r2SCAN meta-GGA run on TaNbCN in Cm, (010) surface, 9.0 Å film (remark: doubtful: it includes the strain energy of another functional's geometry) finished: E_surf = 2.9 J/m²